Simulation summary

defect chalcopyrite CdGa2Se4 [I-4] by PET-OMAD-S (machine-learned potential) → heat of formation -0.59 eV/atom
orthorhombic Ge<sub>2</sub>O<sub>8</sub>SnW [Cmm2] by PBEsol → heat of formation -1.75 eV/atom
orthorhombic GeMn<sub>5</sub>NiSn [Amm2] by r2SCAN (remark: doubtful: it includes the strain energy of another functional's geometry) → heat of formation 0.06 eV/atom
rhombohedral C<sub>5</sub>Hf<sub>4</sub>V [R-3m] by PBE (remark: doubtful: it includes the strain energy of another functional's geometry) → heat of formation -0.85 eV/atom
hexagonal BaNi<sub>4</sub>PbSi<sub>2</sub> [P-6m2] by SevenNet-0 (machine-learned potential) → heat of formation -0.30 eV/atom
orthorhombic bismuth tantalate [Cmmm], input structure: Cmmm, No. 65 by PBE (remark: doubtful: it includes the strain energy of another functional's geometry) → heat of formation -2.10 eV/atom
cubic GaSi [F-43m] by PBEsol → heat of formation 0.32 eV/atom
orthorhombic HfN<sub>6</sub>Zr<sub>5</sub> [Pmmm] by r2SCAN (remark: doubtful: it includes the strain energy of another functional's geometry) → heat of formation -1.99 eV/atom